Computed values

| crystal | method | remark | result |
|---|---|---|---|
| bilayer with GeSe on top of phosphorene | HSE06 with r2SCAN's spin-orbit shift | - | computed E_g(phosphorene) 1.554 eV; computed E_g(GeSe) 1.819 eV |
| bilayer with MoSeS on top of Mo0.5W0.5S2 | HSE06 with r2SCAN's spin-orbit shift | - | computed E_g(Mo0.5W0.5S2) 2.051 eV; computed E_g(MoSeS) 1.938 eV |
| bilayer with HgI2 on top of GaS | HSE06 with r2SCAN's spin-orbit shift | - | computed E_g(GaS) 3.297 eV; computed E_g(HgI2) 2.560 eV |
| GaSe on HfNBr | HSE06 with r2SCAN's spin-orbit shift | - | computed E_g(HfNBr) 2.972 eV; computed E_g(GaSe) 2.983 eV |
| HfNBr on MoS2 | HSE06 with r2SCAN's spin-orbit shift | - | computed E_g(MoS2) 2.074 eV; computed E_g(HfNBr) 2.972 eV |
| bilayer with MoS2 on top of WSe2 | HSE06 with r2SCAN's spin-orbit shift | - | computed E_g(WSe2) 1.720 eV; computed E_g(MoS2) 2.074 eV |
| bilayer with WS2 on top of Mo0.5W0.5Se2 | HSE06 with r2SCAN's spin-orbit shift | - | computed E_g(Mo0.5W0.5Se2) 1.759 eV; computed E_g(WS2) 2.044 eV |
| GaS on SbI3 | HSE06 with r2SCAN's spin-orbit shift | - | computed E_g(SbI3) 2.416 eV; computed E_g(GaS) 3.297 eV |
| bilayer with MgAl2S4 on top of HfNI | HSE06 with r2SCAN's spin-orbit shift | - | computed E_g(HfNI) 1.367 eV; computed E_g(MgAl2S4) 3.018 eV |
| bilayer with MoSeS on top of SnSe2 | HSE06 with r2SCAN's spin-orbit shift | - | computed E_g(SnSe2) 1.452 eV; computed E_g(MoSeS) 1.938 eV |
| bilayer with ZrSeS on top of WSTe | HSE06 with r2SCAN's spin-orbit shift | unreliable, as it has next to no gap | computed E_g(WSTe) 1.649 eV; computed E_g(ZrSeS) 1.376 eV |
| bilayer with PdSe2 on top of MoSe2 | HSE06 with r2SCAN's spin-orbit shift | - | computed E_g(MoSe2) 1.795 eV; computed E_g(PdSe2) 2.252 eV |
| PtSeS on WTeSe | HSE06 with r2SCAN's spin-orbit shift | - | computed E_g(WTeSe) 1.493 eV; computed E_g(PtSeS) 2.111 eV |
| bilayer with MoSTe on top of WSi2N4 | HSE06 with r2SCAN's spin-orbit shift | - | computed E_g(WSi2N4) 2.730 eV; computed E_g(MoSTe) 1.490 eV |
| HfSSe on MoS2 | HSE06 with r2SCAN's spin-orbit shift | - | computed E_g(MoS2) 2.074 eV; computed E_g(HfSSe) 1.411 eV |
| bilayer with HfSe2 on top of HfSSe | HSE06 with r2SCAN's spin-orbit shift | - | computed E_g(HfSSe) 1.411 eV; computed E_g(HfSe2) 1.132 eV |
| bilayer with CdI2 on top of Cu2WS4 | HSE06 with r2SCAN's spin-orbit shift | - | computed E_g(Cu2WS4) 2.485 eV; computed E_g(CdI2) 3.116 eV |